crystal	system	theory	remark	¹⁷O quadrupolar coupling constant C_Q [MHz]
amorphous InGaZnO4 of low density (5.24 g/cm³)	O atom (bonded to 1 In, 1 Ga and 1 Zn; 3.82 Å from the defect) at interstitial H (charge +1; as a hydroxyl; nearest metals Zn at 2.4 Å, In at 2.5 Å, In at 2.7 Å, In at 2.7 Å and Zn at 3.6 Å)	LAK on r2SCAN geometries	such values missed their lab check; a learned potential made the glass	3.68